According to DFT-HSE06, oxygen vacancy near the a-HfO2/a-In2O3 interface (at a depth of 2.4 Å in amorphous In2O3 from interface 1) (remark: one site in one model; shallow levels aren't counted; a lower structure may be missing) has an equilibrium charge state over the entire bandgap of amorphous In2O3 of 2 e.